## rutile SnO2 in P42/mnm, vacancy of O, net spin 0 μB at charge +2 and 1 μB at charge +1
r2SCAN results
remark: this method missed its lab check
E(2+/+) - E$_{VBM}$: 1.41 eV
E$_{CBM}$ - E(2+/+): 0.36 eV

## WC in #187, WC-type structure, in compression along [10-10], other stresses relaxed
r2SCAN results
compressive load per unit instantaneous area at 12% axial shortening: 90.9 GPa
compressive load per unit instantaneous area at 14% axial shortening: 104.8 GPa